DFT results

Compound, Space group, Case, Theory, Remark, Result
Ti2STe2Se, -, isolated sheet, DFT-LDA, doubtful, unit cell dimension b 12.21 Å
orthorhombic Cd3CTe, Pmmm, at p = 4 GPa, GGA-PBE, doubtful, unit cell dimension b 4.323 Å; d_min(C–first shell) 2.162 Å; first-shell C bond distance (max.) 2.162 Å